LDA predicts that ordered Sc₀.₅In₀.₅N (C2/m) (+0.8% [001] uniaxial strain) has an average electron effective mass of 0.15 m_0.
PBE predicts that Y₂InN₃ (P-3m1) has an average electron effective mass of 0.43 m_0.